First-principles data

When ordered Hf$_{0.5}$Ti$_{0.5}$SiO$_{4}$ (Pmmm, orthorhombic) (-1.5% biaxial strain in the (010) plane) is calculated with r²SCAN, the volume per atom is 9.5 Å^3/atom.